Calculations on tetragonal Zn4Pt15Mg [P4/mmm, No. 123] with DFT-r2SCAN yield a mean Bader atomic volume of magnesium of 4.9 Å3, a mean Bader atomic volume of platinum of 16.9 Å3 and a mean Bader atomic volume of zinc of 9.7 Å3. With DFT-r2SCAN, we obtain for Y2IrPt3Si4 [P-4m2] a mean Bader atomic volume of yttrium of 14.6 Å3, a mean Bader atomic volume of iridium of 21.8 Å3, a mean Bader atomic volume of platinum of 24.2 Å3 and a mean Bader atomic volume of silicon of 11.3 Å3. With DFT-r2SCAN, we obtain for monoclinic Zn3AgBa3 [C2/m, No. 12] a mean Bader atomic volume of barium of 33.2 Å3, a mean Bader atomic volume of silver of 31.6 Å3 and a mean Bader atomic volume of zinc of 32.3 Å3. With r2SCAN+rVV10, we obtain for U3Bi4 [I-43d] a mean Bader atomic volume of uranium of 24.5 Å3 and a mean Bader atomic volume of bismuth of 34.7 Å3. Calculations on monoclinic CdTl3Br6 [P2_1/c, No. 14] with r2SCAN+rVV10 yield a mean Bader atomic volume of thallium of 28.7 Å3, a mean Bader atomic volume of cadmium of 16.9 Å3 and a mean Bader atomic volume of bromine of 35.8 Å3. With DFT-r2SCAN, we obtain for monoclinic Bi2La2O7 [P2_1, No. 4] a mean Bader atomic volume of lanthanum of 18.8 Å3, a mean Bader atomic volume of bismuth of 16.3 Å3 and a mean Bader atomic volume of oxygen of 14.6 Å3. Calculations on trigonal MoCaNaF6 [P-31c, No. 163] with r2SCAN+U yield a mean Bader atomic volume of sodium of 8.7 Å3, a mean Bader atomic volume of calcium of 12.1 Å3, a mean Bader atomic volume of molybdenum of 13.3 Å3 and a mean Bader atomic volume of fluorine of 16.0 Å3. Calculations on hexagonal Fe3VSc2 [P6_3/mmc, No. 194] with DFT-r2SCAN yield a mean Bader atomic volume of scandium of 11.4 Å3, a mean Bader atomic volume of vanadium of 14.8 Å3 and a mean Bader atomic volume of iron of 18.0 Å3.